Calculated properties

clean amorphous InGaZnO₄ surface, surface O atom (bonded to Ga, and to Si of the adsorbate; 0.5 Å below the adsorbate-free surface's top heavy atom) beside reacted Si2Cl6 (split into Cl5Si2 (on O and Zn) and Cl (on Ga)), adsorbed at a surface density of 0.86 × 10¹⁴ per cm² by PBEsol ΔSCF on r2SCAN+rVV10 geometries (remark: its lab check passed, but had no case like this; one small patch, and a learned potential made the glass; other products may be lower) => O 1s core ionization energy (relative to the vacuum level of the surface with no adsorbate, calibrated using one experimental peak) 537.11 eV, O 1s core-level shift with respect to the substrate line 1.03 eV
SiO₂(101) (α-cristobalite, single SiOH: 4.9 nm⁻²), surface O atom (bonded to H and Si, and to Al of the adsorbate; donating an H bond to O; 0.1 Å below the adsorbate-free surface's top heavy atom) beside the adsorbed product of the step O-SiMe3* + AlMe3 → O-AlMe2* + SiMe4 (earlier: SiMe3(NMe2) binds at O-H and loses NMe2 as HNMe2), adsorbed at a surface density of 0.61 × 10¹⁴ per cm² by PBEsol ΔSCF on r2SCAN+rVV10 geometries (remark: its lab check passed, but had no case like this; the product may have lower forms) => O 1s core ionization energy (relative to the vacuum level of the surface with no adsorbate, calibrated using one experimental peak) 539.65 eV, O 1s core-level shift with respect to the substrate line 1.71 eV
adsorbate-free Ir (111) facet, O atom (in C4O4W; bonded to C; O-C 1.15 Å; one of 3 alike) of reacted W(CO)6 (split into C4O4W (on Ir) and 2 × CO (on Ir)), adsorbed at a surface density of 0.98 × 10¹⁴ per cm² by r2SCAN ΔSCF on r2SCAN+rVV10 geometries (remark: its lab check passed, but had no case like this; other products may be lower) => binding energy of the O 1s photoemission line (zero at the Fermi level, calibrated using one measured line) 531.71 eV
bare monoclinic HfO2(-111), surface O atom (bonded to H and 2 Hf; 0.1 Å above the adsorbate-free surface's top heavy atom) beside reacted HCl (split into Cl (on Hf) and H (on O)), coverage 0.76 per nm² by HSE06 ΔSCF on r2SCAN+rVV10 geometries (remark: its lab check passed, but had no case like this; other products may be lower) => O 1s core ionization energy (relative to the vacuum level of the surface with no adsorbate, calibrated using one experimental peak) 537.06 eV, O 1s core-level shift with respect to the substrate line 1.58 eV